Computed values

We ran r2SCAN+rVV10 on an F atom (in ClF2; bonded to Cl; F-Cl 1.65 Å) of reacted ClF3 (split into ClF2 (on O) and F (on Hf)) on F-terminated monoclinic HfO$_2$(001) (7.6 bridging F/nm²) (coverage 0.95 per nm²) (remark: one of several forms of this termination; the surface is metastable, as it has a lower form; other products may be lower) and found that its height z (z = 0 at the top heavy atom of the adsorbate-free surface) is 1.5 Å.